Crystal; Space group; Case; Functional; Result
hexagonal yttrium disilicide; -; substitutional In on the Y site, 1 in 8; rMS-RPBEl; density of states within about 0.4 eV of the Fermi level 0.508 states/eV per atom
HMnOCl; Cmc21; Al substituting for Mn, 1 in 8; r²SCAN+rVV10; "net spin moment of the cell 4 μB; largest spin moment on one atom 4.376 μB"